When the reaction Hf(NMe2)4 → C8H23HfN4* + H* (by C-H scission; Hf(NMe2)4 = tetrakis(dimethylamido)hafnium) at a full inhibitor layer of 1-octanethiol (bound by OctSH → C8H17S* + ½ H2; 6.1 per nm²), less one molecule per cell, on bare W(110) (1.48 nm² cell, gas at 10 Pa) is calculated with transition-state theory on rev-vdW-DF2//r2SCAN+rVV10 (remark: not checked against measurements; from a constrained structure, not a true saddle; the final products' energy is unknown; the inhibitors move aside, over an unknown barrier; with estimated vibrations), the log10 of the net rate per site in s⁻¹, ignoring competing reactions (150 °C) is -65.5, the log10 of the net rate per site in s⁻¹, ignoring competing reactions (250 °C) is -54.3 and the log10 of the net rate per site in s⁻¹, ignoring competing reactions (350 °C) is -46.6. We ran transition-state theory on r2SCAN+rVV10 on the reaction [C4H9S]* + InMe3 → Me* + [C4H9S]InMe2 (InMe3 = trimethylindium) at a full inhibitor layer of butanethiol (bound by BuSH + OH* → C4H9S* + H2O; 3.3 per nm²), less one molecule per cell, on amorphous HfO2 film surface with an areal OH density of 6.7/nm² (1.19 nm² surface unit cell, gas-phase pressure of 10 Pa) (remark: not checked against measurements; no saddle was found; one patch of a glass that a learned potential made; the products lie above the transition state; with estimated vibrations) and found that its log10 of the net rate per site in s⁻¹, ignoring competing reactions (150 °C) is -14.9, its log10 of the net rate per site in s⁻¹, ignoring competing reactions (250 °C) is -11.0 and its log10 of the net rate per site in s⁻¹, ignoring competing reactions (350 °C) is -8.3. We ran transition-state theory on r2SCAN+rVV10 on the reaction Si-H* + HfCp(NMe2)3 → Si-Hf(C5H5)(NMe2)2* + HNMe2 (HfCp(NMe2)3 = (cyclopentadienyl)tris(dimethylamido)hafnium) on silicon (100)-(2×1) surface in which every dimer carries one NH2 group and one hydrogen atom (NH2 always on the same side of the row) (1.18 nm² surface unit cell, gas-phase pressure of 10 Pa) (remark: this method missed its lab check on sticking probabilities; a lower path may exist; with estimated vibrations) and found that its log10 of the net rate per site in s⁻¹, ignoring competing reactions (150 °C) is -6.3, its log10 of the net rate per site in s⁻¹, ignoring competing reactions (250 °C) is -6.1, its log10 of the net rate per site in s⁻¹, ignoring competing reactions (350 °C) is -5.9 and its log10 of the net rate per site in s⁻¹, ignoring competing reactions (450 °C) is -5.8. When the reaction NiCp2 → Ni(C5H5)* + C5H5* (NiCp2 = bis(cyclopentadienyl)nickel) at a full inhibitor layer of butanethiol (bound by BuSH → C4H9S* + ½ H2; 5.6 per nm²) on clean TiN (100) facet (1.78 nm² surface unit cell, gas-phase pressure of 10 Pa) is calculated with transition-state theory on optB88-vdW//r2SCAN+rVV10 (remark: not checked against measurements; from a constrained structure, not a true saddle; the final products' energy is unknown; the inhibitors move aside, over an unknown barrier; the reference layer relaxed to a lower form; with estimated vibrations), the log10 of the net rate per site in s⁻¹, ignoring competing reactions (150 °C) is -74.0, the log10 of the net rate per site in s⁻¹, ignoring competing reactions (250 °C) is -59.8 and the log10 of the net rate per site in s⁻¹, ignoring competing reactions (350 °C) is -50.1. When the reaction MoCl5 → MoCl4* + Cl* on bare copper(100) (1.01 nm² surface unit cell, gas-phase pressure of 10 Pa) is calculated with transition-state theory on rev-vdW-DF2//r2SCAN+rVV10 (remark: this method missed its lab check on sticking probabilities; the product can fall back, so it assumes a further step that takes 1 s; the saddle may be that of another motion), the log10 of the net rate per site in s⁻¹, ignoring competing reactions (150 °C) is 3.2, the log10 of the net rate per site in s⁻¹, ignoring competing reactions (250 °C) is 2.6, the log10 of the net rate per site in s⁻¹, ignoring competing reactions (350 °C) is 2.3 and the log10 of the net rate per site in s⁻¹, ignoring competing reactions (450 °C) is 2.0. When the reaction O-[C3H9Si]* + Si(NCO)4 → O-Si(NCO)3* + [C3H9Si]NCO at a full inhibitor layer of (dimethylamino)trimethylsilane (bound by SiMe3(NMe2) + H* → SiC3H9* + C2H7N; 0.7 per nm²) on SiOCH model surface of methylated a-SiO2 (2.8 Si-CH3/nm², 1.4 OH/nm²) (1.45 nm² surface unit cell, gas-phase pressure of 10 Pa) is calculated with transition-state theory on ωB97M-V//r2SCAN+rVV10 (remark: not checked against measurements; one patch of a glass that a learned potential made; the slab may have a lower form; with estimated vibrations), the log10 of the net rate per site in s⁻¹, ignoring competing reactions (150 °C) is -20.7, the log10 of the net rate per site in s⁻¹, ignoring competing reactions (250 °C) is -17.3 and the log10 of the net rate per site in s⁻¹, ignoring competing reactions (350 °C) is -14.9. When the reaction HfCl4 → HfCl3* + Cl* at a full inhibitor layer of butyltrihydroxysilane (bound by Si(nBu)(OH)3 → SiC4H11O3* + ½ H2; 5.1 per nm²), less one molecule per cell, on bare ruthenium(0001) (1.57 nm² surface unit cell, gas-phase pressure of 10 Pa) is calculated with transition-state theory on r2SCAN+rVV10 (remark: not checked against measurements; from a constrained structure, not a true saddle; the rate leaves out the wait in a deeper state, so may be far too fast; the reference layer relaxed to a lower form; the top may be a constrained point on the way into the layer; with estimated vibrations), the log10 of the net rate per site in s⁻¹, ignoring competing reactions (150 °C) is -2.5, the log10 of the net rate per site in s⁻¹, ignoring competing reactions (250 °C) is -2.1 and the log10 of the net rate per site in s⁻¹, ignoring competing reactions (350 °C) is -1.8. When the reaction Mo(PhEt)2 → Mo(PhEt)* + PhEt (Mo(PhEt)2 = bis(ethylbenzene)molybdenum) on unpassivated a-Al2O3 slab without adsorbates (1.11 nm² surface unit cell, gas-phase pressure of 10 Pa) is calculated with transition-state theory on r2SCAN+rVV10 (remark: this method missed its lab check on sticking probabilities; a lower path may exist; crowded by its periodic images; from a constrained structure, not a true saddle; includes a rearrangement of the surface; one patch of a glass that a learned potential made; with estimated vibrations), the log10 of the net rate per site in s⁻¹, ignoring competing reactions (150 °C) is -5.2, the log10 of the net rate per site in s⁻¹, ignoring competing reactions (250 °C) is -2.3, the log10 of the net rate per site in s⁻¹, ignoring competing reactions (350 °C) is -2.2 and the log10 of the net rate per site in s⁻¹, ignoring competing reactions (450 °C) is -2.5. When the reaction F* + Hf(NEtMe)4 → NEtMe* + HfF(NEtMe)3 (Hf(NEtMe)4 = tetrakis(ethylmethylamido)hafnium) on amorphous Si3N4 with F and NH surface densities of 4.3 and 4.3 nm⁻², respectively (1.16 nm² surface unit cell, gas-phase pressure of 10 Pa) is calculated with transition-state theory on optB88-vdW//r2SCAN+rVV10 (remark: r2SCAN+rVV10 missed its lab check on sticking probabilities; crowded by its periodic images; its edge-sharing tetrahedra may be unusually reactive; one patch of a glass that a learned potential made; the slab has a lower form; with estimated vibrations), the log10 of the net rate per site in s⁻¹, ignoring competing reactions (150 °C) is 0.1, the log10 of the net rate per site in s⁻¹, ignoring competing reactions (250 °C) is -1.0, the log10 of the net rate per site in s⁻¹, ignoring competing reactions (350 °C) is -1.6 and the log10 of the net rate per site in s⁻¹, ignoring competing reactions (450 °C) is -2.1. We ran transition-state theory on r2SCAN+rVV10 on the reaction [C8H17O3P]H* + MoCl5 → [C8H17O3P]MoCl4* + HCl at a full inhibitor layer of octylphosphonic acid (bound by OctPO3H2 → PC8H18O3* + ½ H2; 5.9 per nm²) on bare Mo(110) (1.54 nm² cell, gas at 10 Pa) (remark: not checked against measurements; from a constrained structure, not a true saddle; the adsorbed precursor is ionized, so this holds only at about one per cell; the final products' energy is unknown; with estimated vibrations) and found that its log10 of the net rate per site in s⁻¹, ignoring competing reactions (250 °C) is -64.7, its log10 of the net rate per site in s⁻¹, ignoring competing reactions (400 °C) is -50.6 and its log10 of the net rate per site in s⁻¹, ignoring competing reactions (550 °C) is -41.5. When the reaction [C4H9S]* + MoCl5 → Cl* + [C4H9S]MoCl4 at a full inhibitor layer of butanethiol (bound by BuSH + OH* → C4H9S* + H2O; 3.8 per nm²) on disordered RuO2 layer on Ru(0001), with 3.8 OH per nm² (a model of ruthenium's native oxide) (1.57 nm² surface unit cell, gas-phase pressure of 10 Pa) is calculated with transition-state theory on optB88-vdW//r2SCAN+rVV10 (remark: not checked against measurements; an unconfirmed saddle; its electronic state is in doubt; one patch of a glass that a learned potential made; the adsorbed precursor is ionized, so this holds only at about one per cell; with estimated vibrations), the log10 of the net rate per site in s⁻¹, ignoring competing reactions (250 °C) is 1.3, the log10 of the net rate per site in s⁻¹, ignoring competing reactions (400 °C) is 2.3 and the log10 of the net rate per site in s⁻¹, ignoring competing reactions (550 °C) is 2.9.